DFT results

When barium zinc oxide [Cmcm] (biaxial ε<sub>∥</sub> = -1%, (010) plane) is calculated with PBEsol, the total (electronic + ionic) dielectric constant is 19.